First-principles data

Task: estimate the GGA-PBEsol result for Ni2Cu3 (space group R-3m) (+2% uniaxial strain along [0001]).
Answer: average Poisson strain -0.469 %